Relaxed structures from a DFT study of Al at the coincidence interface of Mo(110) with N-terminated WC-type TaN(0001)

They can include metastable forms and reference structures, such as a clean host or a free molecule. Learned potentials proposed many of the starting structures, and made any amorphous part.

A periodic cell (AlMo88N56Ta42), relaxed in r2SCAN with the first 43 atoms held:
187
Lattice="0 7.7175 0 -13.6428 0 0 0.6107 1.8029 22.695" pbc="T T T"
Ta -2.503 2.002 19.205
Ta -5.38 2.527 19.199
Ta -0.578 4.255 19.222
Ta -3.467 4.739 19.202
Ta -6.343 5.292 19.223
Ta -1.54 6.986 19.209
Ta -4.421 7.488 19.194
Ta -7.311 8.058 19.226
Ta 0.396 9.234 19.241
Ta -8.296 3.112 19.259
Ta -11.268 3.704 19.316
Ta -9.288 5.874 19.284
Ta -12.262 6.477 19.276
Ta -10.272 8.638 19.3
N -6.949 1.996 20.497
N -7.91 4.771 20.52
N -5.987 6.945 20.514
N -8.869 7.511 20.513
N -9.873 2.564 20.58
N -13.005 3.226 20.629
N -2.207 3.646 20.614
N -5.044 4.138 20.58
N -0.305 5.943 20.621
N -3.147 6.373 20.606
N -12.034 8.201 20.637
N -1.248 8.647 20.626
N -4.09 9.1 20.596
N -10.993 5.407 20.696
Mo -2.553 1.939 22.058
Mo -5.4 2.187 22.071
Mo -0.736 4.326 22.074
Mo -3.5 4.634 22.053
Mo -12.505 6.724 22.143
Mo -1.613 6.983 22.061
Mo -4.436 7.294 22.051
Mo 0.211 9.377 22.099
Mo -10.798 1.793 22.237
Mo -8.129 2.03 22.219
Mo -9.119 4.539 22.16
Mo -6.352 4.677 22.176
Mo -9.86 7.12 22.222
Mo -7.203 7.239 22.205
Mo -11.783 4.179 22.285
Mo -2.377 1.403 1.627
Mo -7.857 1.485 1.623
Mo -5.092 1.484 1.61
Mo -3.271 4.012 1.61
Mo -6.01 4.059 1.605
Mo -1.458 6.509 1.639
Mo -6.919 6.634 1.625
Mo -4.187 6.611 1.598
Mo -11.494 3.927 1.744
Mo -0.556 3.908 1.68
Mo -8.783 4.028 1.653
Mo -12.415 6.47 1.736
Mo -9.682 6.578 1.739
Mo -13.321 1.317 1.762
Mo -10.586 1.395 1.759
Mo -9.666 2.693 3.947
Mo -6.934 2.747 3.873
Mo -1.496 2.73 3.908
Mo -4.209 2.753 3.856
Mo -13.315 5.27 3.93
Mo -10.565 5.256 3.948
Mo -7.839 5.294 3.892
Mo -5.112 5.33 3.86
Mo -2.402 5.313 3.879
Mo -8.747 7.851 3.925
Mo -6.025 7.903 3.861
Mo -3.292 7.883 3.879
Mo -0.587 7.861 3.926
Mo -12.404 2.688 3.965
Mo -11.487 7.832 3.966
Mo -7.836 1.399 6.12
Mo -5.121 1.436 6.07
Mo -2.397 1.466 6.106
Mo -8.747 3.963 6.134
Mo -6.028 3.993 6.07
Mo -3.297 4.031 6.09
Mo -0.594 4.016 6.126
Mo -9.662 6.534 6.142
Mo -12.4 6.581 6.138
Mo -6.928 6.552 6.095
Mo -4.213 6.596 6.085
Mo -13.315 1.445 6.167
Mo -10.581 1.394 6.16
Mo -11.512 3.996 6.2
Mo -1.474 6.599 6.156
Mo -6.944 2.624 8.349
Mo -4.193 2.791 8.276
Mo -7.857 5.171 8.325
Mo -5.114 5.293 8.298
Mo -8.764 7.738 8.334
Mo -6.043 7.792 8.344
Mo -3.298 8.006 8.324
Mo -9.655 2.572 8.357
Mo -12.346 2.657 8.434
Mo -1.442 2.888 8.398
Mo -10.52 5.157 8.398
Al -13.303 5.328 8.377
Mo -2.428 5.451 8.378
Mo -11.488 7.733 8.398
Mo -0.597 7.97 8.418
Mo -10.274 1.019 10.64
Mo -13.166 1.403 10.641
Mo -2.424 1.834 10.615
Mo -5.341 2.539 10.626
Mo -8.332 3.244 10.643
Mo -11.243 3.737 10.645
Mo -0.502 4.129 10.646
Mo -3.397 4.536 10.624
Mo -6.357 5.384 10.636
Mo -9.31 6.014 10.641
Mo -1.458 6.761 10.58
Mo -4.371 7.395 10.631
Mo -7.348 8.181 10.647
Mo -12.232 6.463 10.652
N -4.105 1.398 12.006
N -2.119 3.578 12.036
N -5.102 4.202 12.027
N -3.111 6.34 12.016
N -6.092 7.005 12.047
N -7.064 2.07 12.061
N -9.957 2.634 12.058
N -12.856 3.105 12.068
N -8.03 4.844 12.067
N -10.922 5.374 12.069
N -0.194 5.836 12.059
N -8.994 7.606 12.067
N -11.881 8.094 12.066
N -1.158 8.575 12.052
Ta -2.481 1.97 13.444
Ta -5.415 2.556 13.446
Ta -3.459 4.729 13.442
Ta -1.507 6.94 13.447
Ta -4.436 7.496 13.441
Ta -13.2 1.451 13.471
Ta -8.339 3.151 13.473
Ta -11.256 3.689 13.483
Ta -0.524 4.195 13.466
Ta -6.392 5.332 13.456
Ta -9.312 5.909 13.479
Ta -12.225 6.429 13.481
Ta -7.368 8.104 13.467
Ta -10.283 8.66 13.482
N -4.109 1.443 14.88
N -7.037 2.023 14.907
N -9.96 2.586 14.933
N -12.873 3.116 14.921
N -2.154 3.645 14.887
N -5.084 4.207 14.886
N -8.013 4.786 14.919
N -10.931 5.337 14.933
N -0.204 5.864 14.91
N -3.132 6.4 14.879
N -6.061 6.973 14.896
N -8.988 7.546 14.928
N -11.9 8.085 14.929
N -1.18 8.612 14.895
Ta -2.484 1.999 16.325
Ta -5.408 2.551 16.325
Ta -0.535 4.218 16.347
Ta -3.458 4.752 16.321
Ta -6.384 5.313 16.339
Ta -1.509 6.966 16.332
Ta -4.433 7.508 16.319
Ta -7.36 8.075 16.349
Ta 0.44 1.469 16.36
Ta -8.335 3.121 16.366
Ta -11.256 3.68 16.391
Ta -9.31 5.881 16.38
Ta -12.23 6.434 16.377
Ta -10.284 8.641 16.386
N -4.101 1.439 17.747
N -3.132 6.403 17.75
N -7.023 2.005 17.767
N -9.96 2.575 17.827
N -12.885 3.143 17.807
N -2.164 3.658 17.761
N -5.073 4.196 17.754
N -8.002 4.768 17.788
N -10.94 5.336 17.838
N -0.218 5.89 17.787
N -6.044 6.955 17.756
N -8.984 7.527 17.803
N -11.914 8.102 17.819
N -1.191 8.632 17.771

A periodic cell (AlMo88N56Ta42), relaxed in r2SCAN with the first 43 atoms held:
187
Lattice="0 7.7175 0 -13.6428 0 0 0.6107 1.8029 22.695" pbc="T T T"
Ta -2.503 2.002 19.205
Ta -5.38 2.527 19.199
Ta -0.578 4.255 19.222
Ta -3.467 4.739 19.202
Ta -6.343 5.292 19.223
Ta -1.54 6.986 19.209
Ta -4.421 7.488 19.194
Ta -7.311 8.058 19.226
Ta 0.396 9.234 19.241
Ta -8.296 3.112 19.259
Ta -11.268 3.704 19.316
Ta -9.288 5.874 19.284
Ta -12.262 6.477 19.276
Ta -10.272 8.638 19.3
N -6.949 1.996 20.497
N -7.91 4.771 20.52
N -5.987 6.945 20.514
N -8.869 7.511 20.513
N -9.873 2.564 20.58
N -13.005 3.226 20.629
N -2.207 3.646 20.614
N -5.044 4.138 20.58
N -0.305 5.943 20.621
N -3.147 6.373 20.606
N -12.034 8.201 20.637
N -1.248 8.647 20.626
N -4.09 9.1 20.596
N -10.993 5.407 20.696
Mo -2.553 1.939 22.058
Mo -5.4 2.187 22.071
Mo -0.736 4.326 22.074
Mo -3.5 4.634 22.053
Mo -12.505 6.724 22.143
Mo -1.613 6.983 22.061
Mo -4.436 7.294 22.051
Mo 0.211 9.377 22.099
Mo -10.798 1.793 22.237
Mo -8.129 2.03 22.219
Mo -9.119 4.539 22.16
Mo -6.352 4.677 22.176
Mo -9.86 7.12 22.222
Mo -7.203 7.239 22.205
Mo -11.783 4.179 22.285
Mo -2.373 1.404 1.632
Mo -7.855 1.486 1.621
Mo -5.095 1.483 1.61
Mo -3.275 4.011 1.606
Mo -6.011 4.059 1.605
Mo -1.461 6.508 1.638
Mo -6.922 6.634 1.626
Mo -4.185 6.61 1.601
Mo -11.495 3.929 1.747
Mo -0.558 3.911 1.678
Mo -8.786 4.026 1.658
Mo -12.417 6.473 1.742
Mo -9.676 6.581 1.733
Mo -13.32 1.316 1.758
Mo -10.588 1.394 1.759
Mo -9.654 2.686 3.935
Mo -6.937 2.743 3.876
Mo -1.5 2.732 3.903
Mo -4.21 2.754 3.854
Mo -13.321 5.278 3.937
Mo -10.569 5.26 3.946
Mo -7.84 5.295 3.893
Mo -5.115 5.327 3.861
Mo -2.391 5.306 3.894
Mo -8.758 7.852 3.937
Mo -6.027 7.902 3.862
Mo -3.302 7.886 3.871
Mo -0.587 7.859 3.928
Mo -12.408 2.693 3.954
Mo -11.483 7.828 3.967
Mo -13.328 1.43 6.137
Mo -7.835 1.396 6.124
Mo -5.121 1.433 6.074
Mo -2.397 1.46 6.096
Mo -11.491 3.998 6.133
Mo -8.75 3.961 6.136
Mo -6.028 3.989 6.071
Mo -3.3 4.034 6.094
Mo -9.667 6.534 6.146
Mo -6.933 6.551 6.093
Mo -4.214 6.59 6.086
Mo -1.496 6.611 6.131
Mo -10.603 1.416 6.195
Mo -0.571 4.022 6.174
Mo -12.403 6.574 6.165
Mo -6.946 2.616 8.35
Mo -4.191 2.785 8.276
Mo -7.862 5.172 8.326
Mo -5.128 5.278 8.3
Mo -8.762 7.717 8.336
Mo -6.041 7.801 8.345
Mo -3.29 7.981 8.322
Mo -9.627 2.572 8.376
Al -12.402 2.715 8.379
Mo -1.518 2.856 8.396
Mo -10.584 5.132 8.378
Mo -13.323 5.352 8.417
Mo -2.398 5.442 8.376
Mo -11.436 7.763 8.421
Mo -0.523 7.987 8.405
Mo -10.272 1.023 10.647
Mo -2.421 1.772 10.602
Mo -5.345 2.55 10.628
Mo -8.342 3.247 10.646
Mo -0.475 4.077 10.594
Mo -3.415 4.581 10.629
Mo -6.353 5.382 10.639
Mo -9.311 6.003 10.639
Mo -12.201 6.426 10.649
Mo -1.446 6.836 10.617
Mo -4.359 7.373 10.626
Mo -7.346 8.179 10.645
Mo -13.183 1.436 10.653
Mo -11.261 3.754 10.653
N -4.104 1.397 12.003
N -2.129 3.593 12.032
N -5.107 4.207 12.03
N -3.106 6.336 12.016
N -6.088 7.003 12.048
N -1.146 8.558 12.046
N -7.063 2.07 12.063
N -9.957 2.635 12.071
N -12.861 3.112 12.071
N -8.032 4.845 12.066
N -10.912 5.365 12.066
N -0.183 5.839 12.061
N -8.994 7.602 12.062
N -11.886 8.097 12.068
Ta -2.481 1.972 13.44
Ta -5.414 2.555 13.446
Ta -3.458 4.727 13.441
Ta -4.434 7.498 13.44
Ta -13.193 1.455 13.474
Ta -8.339 3.151 13.474
Ta -11.253 3.686 13.486
Ta -0.53 4.197 13.458
Ta -6.393 5.332 13.458
Ta -9.311 5.908 13.48
Ta -12.226 6.428 13.479
Ta -1.5 6.939 13.452
Ta -7.366 8.103 13.465
Ta -10.284 8.659 13.484
N -4.106 1.443 14.878
N -7.036 2.023 14.907
N -9.96 2.586 14.934
N -12.871 3.117 14.923
N -2.155 3.646 14.884
N -5.085 4.207 14.887
N -8.012 4.786 14.921
N -10.93 5.335 14.936
N -0.203 5.864 14.907
N -3.13 6.4 14.88
N -6.059 6.974 14.896
N -8.987 7.546 14.927
N -11.901 8.085 14.929
N -1.178 8.613 14.895
Ta -2.483 2 16.323
Ta -5.407 2.551 16.325
Ta -0.534 4.218 16.345
Ta -3.458 4.752 16.321
Ta -6.384 5.313 16.339
Ta -1.509 6.967 16.333
Ta -4.432 7.508 16.319
Ta -7.359 8.075 16.349
Ta 0.44 1.469 16.361
Ta -8.335 3.121 16.367
Ta -11.256 3.68 16.392
Ta -9.31 5.881 16.38
Ta -12.229 6.434 16.377
Ta -10.284 8.641 16.386
N -4.1 1.439 17.747
N -3.131 6.403 17.75
N -7.023 2.005 17.767
N -9.96 2.574 17.827
N -12.885 3.143 17.807
N -2.164 3.658 17.76
N -5.073 4.196 17.754
N -8.002 4.768 17.788
N -10.94 5.336 17.838
N -0.217 5.889 17.787
N -6.044 6.955 17.756
N -8.983 7.527 17.803
N -11.914 8.101 17.819
N -1.191 8.633 17.771

A periodic cell (AlMo88N56Ta42), relaxed in r2SCAN with the first 43 atoms held:
187
Lattice="0 7.7175 0 -13.6428 0 0 0.6107 1.8029 22.695" pbc="T T T"
Ta -2.503 2.002 19.205
Ta -5.38 2.527 19.199
Ta -0.578 4.255 19.222
Ta -3.467 4.739 19.202
Ta -6.343 5.292 19.223
Ta -1.54 6.986 19.209
Ta -4.421 7.488 19.194
Ta -7.311 8.058 19.226
Ta 0.396 9.234 19.241
Ta -8.296 3.112 19.259
Ta -11.268 3.704 19.316
Ta -9.288 5.874 19.284
Ta -12.262 6.477 19.276
Ta -10.272 8.638 19.3
N -6.949 1.996 20.497
N -7.91 4.771 20.52
N -5.987 6.945 20.514
N -8.869 7.511 20.513
N -9.873 2.564 20.58
N -13.005 3.226 20.629
N -2.207 3.646 20.614
N -5.044 4.138 20.58
N -0.305 5.943 20.621
N -3.147 6.373 20.606
N -12.034 8.201 20.637
N -1.248 8.647 20.626
N -4.09 9.1 20.596
N -10.993 5.407 20.696
Mo -2.553 1.939 22.058
Mo -5.4 2.187 22.071
Mo -0.736 4.326 22.074
Mo -3.5 4.634 22.053
Mo -12.505 6.724 22.143
Mo -1.613 6.983 22.061
Mo -4.436 7.294 22.051
Mo 0.211 9.377 22.099
Mo -10.798 1.793 22.237
Mo -8.129 2.03 22.219
Mo -9.119 4.539 22.16
Mo -6.352 4.677 22.176
Mo -9.86 7.12 22.222
Mo -7.203 7.239 22.205
Mo -11.783 4.179 22.285
Mo -2.367 1.393 1.633
Mo -7.85 1.477 1.621
Mo -5.087 1.476 1.61
Mo -3.268 4.003 1.607
Mo -6.004 4.052 1.604
Mo -1.452 6.497 1.643
Mo -6.915 6.627 1.626
Mo -4.179 6.602 1.602
Mo -11.492 3.92 1.746
Mo -0.551 3.899 1.681
Mo -8.78 4.02 1.657
Mo -12.412 6.461 1.737
Mo -9.676 6.572 1.736
Mo -13.314 1.305 1.758
Mo -10.586 1.386 1.763
Mo -9.644 2.679 3.934
Mo -6.926 2.732 3.875
Mo -4.199 2.737 3.855
Mo -1.486 2.711 3.909
Mo -10.56 5.247 3.949
Mo -13.305 5.256 3.95
Mo -7.827 5.281 3.89
Mo -5.102 5.312 3.861
Mo -2.382 5.29 3.89
Mo -8.738 7.835 3.927
Mo -0.573 7.842 3.934
Mo -6.014 7.887 3.863
Mo -3.289 7.868 3.872
Mo -12.398 2.681 3.976
Mo -11.478 7.818 3.975
Mo -7.82 1.373 6.124
Mo -5.107 1.412 6.069
Mo -2.377 1.439 6.107
Mo -8.748 3.948 6.139
Mo -6.017 3.969 6.065
Mo -3.282 4.008 6.1
Mo -9.647 6.515 6.143
Mo -6.915 6.533 6.094
Mo -4.199 6.567 6.088
Mo -1.472 6.584 6.143
Mo -13.309 1.419 6.181
Mo -10.568 1.371 6.167
Mo -11.474 3.96 6.172
Mo -0.564 4.011 6.173
Mo -12.393 6.553 6.177
Mo -6.936 2.588 8.339
Mo -4.192 2.743 8.274
Mo -7.835 5.139 8.32
Mo -5.117 5.241 8.31
Mo -8.736 7.707 8.332
Mo -3.289 7.947 8.315
Mo -9.63 2.572 8.355
Mo -12.35 2.671 8.421
Mo -1.473 2.812 8.397
Mo -10.547 5.171 8.406
Mo -13.264 5.292 8.435
Mo -2.38 5.394 8.371
Mo -11.436 7.765 8.417
Mo -6.025 7.763 8.352
Mo -0.555 7.921 8.425
Mo -10.269 1.065 10.627
Mo -13.203 1.441 10.634
Mo -2.442 1.799 10.61
Mo -5.36 2.578 10.626
Mo -8.341 3.255 10.645
Mo -11.248 3.724 10.628
Mo -0.491 4.086 10.607
Mo -3.42 4.591 10.63
Mo -6.375 5.412 10.64
Mo -9.28 6.027 10.617
Mo -1.478 6.831 10.625
Mo -4.368 7.408 10.631
Mo -7.371 8.214 10.646
Al -12.205 6.454 10.737
N -4.121 1.416 12.009
N -2.141 3.598 12.034
N -5.119 4.228 12.032
N -3.129 6.345 12.018
N -1.167 8.569 12.039
N -7.069 2.087 12.062
N -9.956 2.651 12.066
N -12.862 3.119 12.064
N -8.034 4.857 12.061
N -10.948 5.39 12.071
N -0.186 5.859 12.085
N -6.102 7.023 12.052
N -8.997 7.625 12.057
N -11.91 8.099 12.084
Ta -2.491 1.98 13.442
Ta -5.422 2.569 13.447
Ta -3.467 4.737 13.445
Ta -4.445 7.509 13.443
Ta -13.199 1.464 13.467
Ta -8.347 3.164 13.475
Ta -11.258 3.707 13.475
Ta -0.537 4.207 13.458
Ta -6.402 5.345 13.458
Ta -9.326 5.918 13.469
Ta -12.234 6.442 13.477
Ta -1.51 6.941 13.452
Ta -7.376 8.117 13.466
Ta -10.297 8.671 13.476
N -4.115 1.451 14.881
N -7.042 2.032 14.908
N -9.966 2.594 14.932
N -12.877 3.126 14.919
N -2.161 3.652 14.887
N -5.092 4.215 14.889
N -8.02 4.798 14.918
N -10.935 5.345 14.933
N -0.212 5.87 14.913
N -3.138 6.408 14.882
N -6.067 6.983 14.898
N -8.995 7.554 14.924
N -11.905 8.098 14.932
N -1.184 8.62 14.895
Ta -2.487 2.004 16.324
Ta -5.413 2.557 16.326
Ta -0.538 4.223 16.344
Ta -3.462 4.757 16.322
Ta -6.389 5.319 16.34
Ta -1.513 6.972 16.333
Ta -4.436 7.514 16.32
Ta -7.365 8.081 16.349
Ta 0.436 1.475 16.358
Ta -8.34 3.127 16.366
Ta -11.26 3.686 16.387
Ta -9.314 5.887 16.376
Ta -12.234 6.44 16.374
Ta -10.288 8.647 16.383
N -4.102 1.442 17.748
N -7.026 2.008 17.767
N -9.963 2.578 17.827
N -12.887 3.146 17.807
N -2.166 3.66 17.761
N -5.076 4.199 17.755
N -8.005 4.772 17.788
N -10.942 5.34 17.838
N -0.219 5.892 17.788
N -3.134 6.406 17.751
N -6.047 6.958 17.756
N -8.986 7.53 17.802
N -11.916 8.105 17.818
N -1.193 8.635 17.772

A slab (AlMo89N56Ta42), relaxed in r2SCAN with the first 43 atoms held:
188
Lattice="0 7.7175 0 -13.6428 0 0 0 0 34.03" pbc="T T F"
Ta -7.311 0.34 13.397
Ta -13.247 1.516 13.412
Ta -2.503 2.002 13.376
Ta -5.38 2.527 13.371
Ta -8.296 3.112 13.43
Ta -0.578 4.255 13.393
Ta -3.467 4.739 13.373
Ta -6.343 5.292 13.394
Ta -12.262 6.477 13.447
Ta -1.54 6.986 13.381
Ta -4.421 7.488 13.366
Ta -10.272 0.92 13.471
Ta -11.268 3.704 13.487
Ta -9.288 5.874 13.455
N -6.949 1.996 14.668
N -7.91 4.771 14.691
N -5.987 6.945 14.685
N -8.869 7.511 14.684
N -12.034 0.483 14.808
N -1.248 0.929 14.797
N -4.09 1.382 14.767
N -9.873 2.564 14.752
N -13.005 3.226 14.801
N -2.207 3.646 14.785
N -5.044 4.138 14.751
N -0.305 5.943 14.792
N -3.147 6.373 14.777
N -10.993 5.407 14.867
Mo -2.553 1.939 16.229
Mo -5.4 2.187 16.242
Mo -0.736 4.326 16.245
Mo -3.5 4.634 16.224
Mo -1.613 6.983 16.233
Mo -4.436 7.294 16.222
Mo -13.432 1.659 16.27
Mo -9.119 4.539 16.331
Mo -6.352 4.677 16.347
Mo -12.505 6.724 16.314
Mo -10.798 1.793 16.408
Mo -8.129 2.03 16.39
Mo -9.86 7.12 16.394
Mo -7.203 7.239 16.376
Mo -11.783 4.179 16.456
Al -11.541 2.056 5.455
N -11.848 0.512 6.418
N -10.058 2.562 6.427
N -12.748 3.074 6.409
N -1.131 0.941 6.527
N -4.088 1.484 6.507
N -7.051 2.053 6.525
N -2.072 3.676 6.504
N -5.047 4.247 6.517
N -8.002 4.766 6.53
N -0.13 5.909 6.503
N -3.102 6.443 6.505
N -6.027 6.98 6.517
N -10.907 5.373 6.553
N -8.981 7.57 6.561
Ta -2.475 2.026 7.525
Ta -5.42 2.563 7.535
Ta -3.423 4.756 7.518
Ta -6.396 5.311 7.541
Ta -1.478 6.959 7.536
Ta -4.415 7.529 7.53
Ta -7.331 0.367 7.558
Ta -13.256 1.464 7.637
Ta -8.386 3.1 7.587
Ta -0.463 4.233 7.552
Ta -9.28 5.876 7.574
Ta -12.208 6.5 7.578
Ta -10.211 0.886 7.666
Ta -11.23 3.786 7.665
N -11.901 0.367 9.138
N -1.18 0.915 9.136
N -4.111 1.451 9.107
N -7.037 2.008 9.129
N -9.945 2.58 9.147
N -12.878 3.142 9.128
N -2.161 3.67 9.112
N -5.087 4.203 9.11
N -8.012 4.764 9.146
N -0.208 5.878 9.13
N -3.133 6.417 9.105
N -6.068 6.965 9.118
N -10.934 5.337 9.192
N -8.981 7.523 9.178
Ta -7.355 0.351 10.525
Ta -13.204 1.477 10.535
Ta -2.487 2.011 10.495
Ta -5.407 2.552 10.496
Ta -8.328 3.113 10.538
Ta -0.54 4.228 10.511
Ta -3.461 4.76 10.488
Ta -6.381 5.308 10.508
Ta -12.233 6.436 10.549
Ta -1.512 6.975 10.504
Ta -4.433 7.512 10.489
Ta -10.282 0.919 10.566
Ta -11.257 3.678 10.571
Ta -9.306 5.872 10.561
N -4.101 1.44 11.93
N -2.164 3.663 11.943
N -5.073 4.196 11.938
N -3.132 6.406 11.934
N -6.044 6.952 11.939
N -11.914 0.386 12.004
N -1.191 0.92 11.955
N -7.023 2.002 11.951
N -9.958 2.573 12.013
N -12.887 3.147 11.991
N -8.001 4.764 11.972
N -10.942 5.338 12.024
N -0.218 5.893 11.97
N -8.981 7.523 11.989
Mo -0.846 0.586 18.5
Mo -6.304 0.712 18.495
Mo -3.575 0.687 18.474
Mo -1.766 3.199 18.495
Mo -7.239 3.282 18.494
Mo -4.483 3.28 18.48
Mo -13.589 5.703 18.544
Mo -8.165 5.827 18.525
Mo -2.664 5.805 18.477
Mo -5.399 5.855 18.477
Mo -11.802 0.551 18.596
Mo -9.061 0.661 18.605
Mo -12.706 3.113 18.62
Mo -9.973 3.195 18.625
Mo -10.877 5.728 18.612
Mo -5.415 1.982 20.74
Mo -2.687 1.954 20.735
Mo -3.6 4.541 20.729
Mo -4.499 7.121 20.733
Mo -1.785 7.086 20.745
Mo -13.616 1.923 20.777
Mo -10.867 1.918 20.818
Mo -8.127 1.941 20.788
Mo -11.796 4.486 20.811
Mo -9.034 4.5 20.796
Mo -6.316 4.547 20.76
Mo -0.88 4.51 20.762
Mo -12.7 7.063 20.787
Mo -9.952 7.062 20.802
Mo -7.215 7.1 20.768
Mo -11.791 0.642 23.009
Mo -3.603 0.647 22.956
Mo -0.879 0.647 22.986
Mo -9.043 0.656 23.004
Mo -6.32 0.655 22.98
Mo -12.7 3.216 23.009
Mo -9.964 3.223 23.01
Mo -7.218 3.242 23.009
Mo -4.506 3.218 22.973
Mo -1.797 3.222 22.983
Mo -13.617 5.791 23
Mo -10.866 5.792 23.018
Mo -8.137 5.807 23.014
Mo -5.424 5.786 22.981
Mo -2.692 5.794 22.965
Mo -13.609 1.939 25.246
Mo -8.146 1.923 25.179
Mo -5.435 1.951 25.216
Mo -2.69 1.955 25.2
Mo -11.786 4.504 25.249
Mo -3.622 4.539 25.222
Mo -0.876 4.514 25.235
Mo -9.963 7.061 25.229
Mo -7.198 7.066 25.232
Mo -4.494 7.091 25.156
Mo -1.795 7.105 25.241
Mo -10.863 1.91 25.264
Mo -9.025 4.479 25.253
Mo -6.315 4.508 25.267
Mo -12.7 7.077 25.251
Mo -3.681 0.714 27.343
Mo -9.954 3.153 27.327
Mo -1.809 3.236 27.342
Mo -4.406 3.294 27.317
Mo -8.244 5.708 27.334
Mo -2.716 5.859 27.312
Mo -11.782 0.616 27.364
Mo -8.973 0.566 27.357
Mo -0.888 0.68 27.356
Mo -12.67 3.236 27.362
Mo -10.859 5.776 27.354
Mo -0.001 5.78 27.357
Mo -6.75 1.786 27.522
Mo -5.878 7.183 27.525
